Simulation summary

[r²SCAN] InGaZnO4 in a low-density amorphous state at 5.53 g/cm³, O atom (bonded to 3 In; 2.91 Å from the defect) at an O vacancy holding one H (charge +1; as H on metal; the missing O was bonded to 3 In and 1 Ga; nearest metals Ga at 1.9 Å, In at 2.2 Å, In at 2.4 Å, In at 2.6 Å and Zn at 3.3 Å) (remark: not checked against measurements; a learned potential made the glass; includes a lasting rearrangement of the glass; without the cell's charged background, about 0.2 eV higher per unit of positive charge; with the core hole its sign may differ): initial-state O 1s core-level binding energy shift relative to the O average in the defect-free film = -0.36 eV, O 1s binding energy shift in the initial-state approximation, relative to the same atom without the defect = 0.04 eV
[r²SCAN] amorphous 5:1:3 indium-gallium-zinc oxide, O atom (bonded to 3 In and 1 Ga; 3.37 Å from the defect) at interstitial H (charge -1; as a hydroxyl; nearest metals Zn at 2.6 Å, In at 2.8 Å, In at 2.9 Å, In at 3.1 Å and In at 3.1 Å) (remark: not checked against measurements; a learned potential made the glass; metals trap two of the electrons, and in HSE06 such forms are almost never as stable as charge +1; includes a lasting rearrangement of the glass; without the cell's charged background, about 0.2 eV higher per unit of positive charge; with the core hole its sign may differ): initial-state O 1s core-level binding energy shift relative to the O average in the defect-free film = -0.23 eV, O 1s binding energy shift in the initial-state approximation, relative to the same atom without the defect = -0.25 eV
[r²SCAN] amorphous 3:1:1 indium-gallium-zinc oxide, O atom (bonded to 1 In, 1 Ga and 1 Zn; 2.00 Å from the defect) at interstitial H (charge -1; as a hydroxyl; nearest metals Ga at 2.4 Å, Zn at 2.7 Å, Ga at 2.8 Å, Zn at 2.8 Å and Zn at 3.0 Å) (remark: not checked against measurements; a learned potential made the glass; it may ionize in a larger cell; metals trap two of the electrons, and in HSE06 such forms are almost never as stable as charge +1; includes a lasting rearrangement of the glass; without the cell's charged background, about 0.2 eV higher per unit of positive charge; with the core hole its sign may differ): initial-state O 1s core-level binding energy shift relative to the O average in the defect-free film = -0.27 eV, O 1s binding energy shift in the initial-state approximation, relative to the same atom without the defect = 0.23 eV
[r²SCAN] amorphous In-Zn oxide (In:Zn = 1:1), O atom (bonded to 4 In; 3.91 Å from the defect) at an O vacancy holding one H (charge -1; as H on metal; the missing O was bonded to 3 In and 1 Zn; nearest metals In at 1.7 Å, In at 2.3 Å, In at 2.5 Å, In at 2.5 Å and Zn at 3.5 Å) (remark: not checked against measurements; a learned potential made the glass; it may ionize in a larger cell; metals trap two of the electrons, and in HSE06 such forms are almost never as stable as charge +1; without the cell's charged background, about 0.2 eV higher per unit of positive charge; with the core hole its sign may differ): initial-state O 1s core-level binding energy shift relative to the O average in the defect-free film = 0.24 eV, O 1s binding energy shift in the initial-state approximation, relative to the same atom without the defect = -0.01 eV
[r²SCAN] amorphous In-Ga-Zn oxide (In:Ga:Zn = 4:1:1), O atom (bonded to 4 In; to 3 In without the defect; 3.07 Å from the defect) at an O vacancy holding two H (charge 0; as two H on metals; the missing O was bonded to 2 In, 1 Ga and 1 Zn; nearest metals Ga at 2.0 Å, In at 2.4 Å, Zn at 2.4 Å, In at 2.5 Å and In at 3.2 Å) (remark: not checked against measurements; a learned potential made the glass; with the core hole its sign may differ): initial-state O 1s core-level binding energy shift relative to the O average in the defect-free film = -0.24 eV, O 1s binding energy shift in the initial-state approximation, relative to the same atom without the defect = -0.09 eV
[r²SCAN] amorphous InZnO_x (In/Zn = 5/1), O atom (neighbours In at 2.11 Å (which has 5 O), In at 2.13 Å (6 O), In at 2.30 Å (5 O), In at 2.38 Å (6 O); 1.7 Å from the defect) at an O vacancy (charge +2; the missing O was bonded to 3 In; nearest metals In at 2.0 Å, In at 2.3 Å, In at 2.7 Å, In at 3.2 Å and In at 3.3 Å) (remark: not checked against measurements; a learned potential made the glass; without the cell's charged background, about 0.2 eV higher per unit of positive charge; with the core hole its sign may differ): initial-state O 1s core-level binding energy shift relative to the O average in the defect-free film = 0.81 eV, O 1s binding energy shift in the initial-state approximation, relative to the same atom without the defect = 0.88 eV
[r²SCAN] amorphous InGaO_x (In/Ga = 1/1), O atom (bonded to 3 In; to 4 In without the defect; 2.69 Å from the defect) at an O vacancy holding one H (charge -1; as H on metal; the missing O was bonded to 3 In; nearest metals In at 1.6 Å, In at 2.1 Å, Ga at 3.1 Å, In at 3.5 Å and In at 3.6 Å) (remark: not checked against measurements; a learned potential made the glass; it may ionize in a larger cell; metals trap two of the electrons, and in HSE06 such forms are almost never as stable as charge +1; without the cell's charged background, about 0.2 eV higher per unit of positive charge; with the core hole its sign may differ): initial-state O 1s core-level binding energy shift relative to the O average in the defect-free film = -0.59 eV, O 1s binding energy shift in the initial-state approximation, relative to the same atom without the defect = -0.52 eV
[r²SCAN] amorphous 2:1:1 indium-gallium-zinc oxide, O atom (bonded to 3 In and 1 Zn; 3.87 Å from the defect) at an O vacancy holding two H (charge +2; as one H on metal and a hydroxyl; the missing O was bonded to 1 In, 1 Ga and 2 Zn; nearest metals In at 1.8 Å, Zn at 2.0 Å, Zn at 2.2 Å, Ga at 2.4 Å and Zn at 3.6 Å) (remark: not checked against measurements; a learned potential made the glass; without the cell's charged background, about 0.2 eV higher per unit of positive charge; with the core hole its sign may differ): initial-state O 1s core-level binding energy shift relative to the O average in the defect-free film = 0.16 eV, O 1s binding energy shift in the initial-state approximation, relative to the same atom without the defect = 0.41 eV
[r²SCAN] amorphous Ga2O3, O atom (neighbours Ga at 1.81 Å (which has 4 O), Ga at 1.96 Å (5 O), Ga at 2.07 Å (4 O); 2.69 Å from the defect) at interstitial H (charge -1; as H on metal; nearest metals Ga at 1.5 Å, Ga at 2.9 Å, Ga at 2.9 Å, Ga at 3.0 Å and Ga at 3.3 Å) (remark: not checked against measurements; a learned potential made the glass; usually not the lowest form at this charge; without the cell's charged background, about 0.2 eV higher per unit of positive charge; with the core hole its sign may differ): initial-state O 1s core-level binding energy shift relative to the O average in the defect-free film = -0.66 eV, O 1s binding energy shift in the initial-state approximation, relative to the same atom without the defect = -0.86 eV
[r²SCAN] amorphous 3:2:1 indium-gallium-zinc oxide, O atom (bonded to 2 In and 1 Ga; 2.78 Å from the defect) at an O vacancy holding two H (charge +2; as one H on metal and a hydroxyl; the missing O was bonded to 2 In, 1 Ga and 1 Zn; nearest metals Ga at 1.9 Å, Zn at 2.4 Å, In at 2.7 Å, In at 3.0 Å and In at 3.7 Å) (remark: not checked against measurements; a learned potential made the glass; without the cell's charged background, about 0.2 eV higher per unit of positive charge; with the core hole its sign may differ): initial-state O 1s core-level binding energy shift relative to the O average in the defect-free film = 0.34 eV, O 1s binding energy shift in the initial-state approximation, relative to the same atom without the defect = 0.00 eV
[r²SCAN] amorphous Ga-Zn oxide (Ga:Zn = 1:2), O atom (bonded to 2 Ga and 1 Zn; 2.76 Å from the defect) at interstitial H (charge -1; as H on metal; nearest metals Zn at 1.7 Å, Zn at 1.7 Å, Zn at 2.6 Å, Ga at 2.6 Å and Zn at 3.4 Å) (remark: not checked against measurements; a learned potential made the glass; usually not the lowest form at this charge; without the cell's charged background, about 0.2 eV higher per unit of positive charge; with the core hole its sign may differ): initial-state O 1s core-level binding energy shift relative to the O average in the defect-free film = -0.04 eV, O 1s binding energy shift in the initial-state approximation, relative to the same atom without the defect = -0.26 eV
[r²SCAN] amorphous InZnO_x (In/Zn = 2/1), O atom (bonded to 3 In and 1 Zn; 2.50 Å from the defect) at interstitial H (charge -1; as H on metal; nearest metals In at 1.8 Å, In at 1.9 Å, Zn at 2.9 Å, In at 3.0 Å and Zn at 3.4 Å) (remark: not checked against measurements; a learned potential made the glass; usually not the lowest form at this charge; without the cell's charged background, about 0.2 eV higher per unit of positive charge; with the core hole its sign may differ): initial-state O 1s core-level binding energy shift relative to the O average in the defect-free film = -0.22 eV, O 1s binding energy shift in the initial-state approximation, relative to the same atom without the defect = -0.13 eV
[r²SCAN] amorphous InZnO_x (In/Zn = 1/5), O atom (bonded to 1 In and 3 Zn; 2.89 Å from the defect) (the higher in shift of 2 such) at an O vacancy holding one H (charge +1; as H on metal; the missing O was bonded to 1 In and 4 Zn; nearest metals Zn at 1.8 Å, Zn at 2.2 Å, In at 2.2 Å, Zn at 2.6 Å and Zn at 2.7 Å) (remark: not checked against measurements; a learned potential made the glass; without the cell's charged background, about 0.2 eV higher per unit of positive charge; with the core hole its sign may differ): initial-state O 1s core-level binding energy shift relative to the O average in the defect-free film = 0.30 eV, O 1s binding energy shift in the initial-state approximation, relative to the same atom without the defect = 0.01 eV
[r²SCAN] amorphous 4:2:3 indium-gallium-zinc oxide, O atom (bonded to 3 In and 1 Zn; 3.92 Å from the defect) at interstitial H (charge +1; as a hydroxyl; nearest metals Ga at 2.5 Å, In at 2.5 Å, In at 2.6 Å, Ga at 2.7 Å and In at 2.8 Å) (remark: not checked against measurements; a learned potential made the glass; without the cell's charged background, about 0.2 eV higher per unit of positive charge; with the core hole its sign may differ): initial-state O 1s core-level binding energy shift relative to the O average in the defect-free film = 0.03 eV, O 1s binding energy shift in the initial-state approximation, relative to the same atom without the defect = 0.00 eV
[r²SCAN] amorphous 3:1:2 indium-gallium-zinc oxide, O atom (bonded to 2 In and 2 Zn; 2.94 Å from the defect) at interstitial H (charge -1; as H on metal; nearest metals In at 1.7 Å, Zn at 2.4 Å, Zn at 2.4 Å, Zn at 2.5 Å and In at 2.8 Å) (remark: not checked against measurements; a learned potential made the glass; usually not the lowest form at this charge; without the cell's charged background, about 0.2 eV higher per unit of positive charge; with the core hole its sign may differ): initial-state O 1s core-level binding energy shift relative to the O average in the defect-free film = 0.29 eV, O 1s binding energy shift in the initial-state approximation, relative to the same atom without the defect = -0.09 eV
[r²SCAN] amorphous 1:3:2 indium-gallium-zinc oxide, O atom (bonded to 1 In and 3 Ga; to 1 In and 2 Ga without the defect; 3.71 Å from the defect) at an O vacancy holding one H (charge +1; as H on metal; the missing O was bonded to 3 Ga; nearest metals Ga at 1.7 Å, Ga at 2.0 Å, Ga at 2.2 Å, Ga at 3.5 Å and Ga at 3.5 Å) (remark: not checked against measurements; a learned potential made the glass; without the cell's charged background, about 0.2 eV higher per unit of positive charge; with the core hole its sign may differ): initial-state O 1s core-level binding energy shift relative to the O average in the defect-free film = 0.28 eV, O 1s binding energy shift in the initial-state approximation, relative to the same atom without the defect = 0.28 eV
[r²SCAN] amorphous 2:1:2 indium-gallium-zinc oxide, O atom (neighbours Ga at 1.79 Å (which has 4 O), Ga at 1.88 Å (3 O), Zn at 2.03 Å (6 O); 2.68 Å from the defect) at an O vacancy (charge 0; the missing O was bonded to 1 In and 2 Ga; nearest metals Ga at 1.2 Å, In at 1.9 Å, Ga at 2.1 Å, Ga at 3.3 Å and Zn at 3.4 Å) (remark: not checked against measurements; a learned potential made the glass; it may ionize in a larger cell; with the core hole its sign may differ): initial-state O 1s core-level binding energy shift relative to the O average in the defect-free film = -0.13 eV, O 1s binding energy shift in the initial-state approximation, relative to the same atom without the defect = -0.53 eV
[r²SCAN] amorphous In2O3, O atom (bonded to 4 In; 3.37 Å from the defect) at an O vacancy holding one H (charge +1; as H on metal; the missing O was bonded to 4 In; nearest metals In at 2.2 Å, In at 2.2 Å, In at 2.4 Å, In at 2.6 Å and In at 3.6 Å) (remark: not checked against measurements; a learned potential made the glass; includes a lasting rearrangement of the glass; without the cell's charged background, about 0.2 eV higher per unit of positive charge; with the core hole its sign may differ): initial-state O 1s core-level binding energy shift relative to the O average in the defect-free film = 0.31 eV, O 1s binding energy shift in the initial-state approximation, relative to the same atom without the defect = 0.30 eV
[r²SCAN] amorphous InZnO_x (In/Zn = 1/3), O atom (bonded to 1 In and 3 Zn; 2.78 Å from the defect) at interstitial H (charge -1; as H on metal; nearest metals Zn at 1.6 Å, Zn at 1.7 Å, In at 2.7 Å, Zn at 2.7 Å and In at 2.8 Å) (remark: not checked against measurements; a learned potential made the glass; usually not the lowest form at this charge; without the cell's charged background, about 0.2 eV higher per unit of positive charge; with the core hole its sign may differ): initial-state O 1s core-level binding energy shift relative to the O average in the defect-free film = 0.01 eV, O 1s binding energy shift in the initial-state approximation, relative to the same atom without the defect = -0.15 eV
[r²SCAN] amorphous 1:2:1 indium-gallium-zinc oxide, O atom (neighbours Ga at 1.83 Å (which has 4 O), Ga at 1.86 Å (5 O), In at 2.13 Å (5 O)), pristine structure from quench run 3 (remark: not checked against measurements; a learned potential made the glass): initial-state O 1s core-level binding energy shift relative to the O average in the defect-free film = 0.28 eV
[r²SCAN] amorphous 10:1:1 indium-gallium-zinc oxide, O atom (bonded to 4 In; 3.23 Å from the defect) at interstitial H (charge -1; as H on metal; nearest metals In at 1.9 Å, In at 2.2 Å, In at 2.5 Å, In at 3.4 Å and In at 3.6 Å) (remark: not checked against measurements; a learned potential made the glass; usually not the lowest form at this charge; includes a lasting rearrangement of the glass; without the cell's charged background, about 0.2 eV higher per unit of positive charge; with the core hole its sign may differ): initial-state O 1s core-level binding energy shift relative to the O average in the defect-free film = -0.03 eV, O 1s binding energy shift in the initial-state approximation, relative to the same atom without the defect = 0.02 eV
[PBEsol on HSE06 geometries] amorphous HfO2 on an amorphous InGaZn4O7 substrate, model's only O atom bonded to two In, one Ga and one Zn in the amorphous InGaZn4O7 in a stack (remark: atoms' shifts narrowly missed their lab check; one small model of the interface): initial-state ΔEB(O 1s) relative to the mean EB inside amorphous InGaZn4O7 = -0.24 eV
[r²SCAN] amorphous GaZnO_x (Ga/Zn = 5/1), O atom (bonded to 2 Ga and 1 Zn; 2.75 Å from the defect) at an O vacancy holding two H (charge 0; as two H on metals; the missing O was bonded to 2 Ga and 2 Zn; nearest metals Zn at 1.8 Å, Ga at 2.0 Å, Ga at 2.1 Å, Zn at 2.3 Å and Ga at 3.3 Å) (remark: not checked against measurements; a learned potential made the glass; with the core hole its sign may differ): initial-state O 1s core-level binding energy shift relative to the O average in the defect-free film = 0.62 eV, O 1s binding energy shift in the initial-state approximation, relative to the same atom without the defect = 0.23 eV
[r²SCAN] amorphous 2:3:1 indium-gallium-zinc oxide, O atom (neighbours Ga at 1.82 Å (which has 3 O), Zn at 1.97 Å (4 O), In at 2.26 Å (6 O); 1.74 Å from the defect) at an O vacancy (charge 0; the missing O was bonded to 1 In, 1 Ga and 1 Zn; nearest metals Ga at 1.4 Å, Zn at 2.0 Å, In at 2.0 Å, In at 3.3 Å and Zn at 3.4 Å) (remark: not checked against measurements; a learned potential made the glass; with the core hole its sign may differ): initial-state O 1s core-level binding energy shift relative to the O average in the defect-free film = -0.40 eV, O 1s binding energy shift in the initial-state approximation, relative to the same atom without the defect = 0.71 eV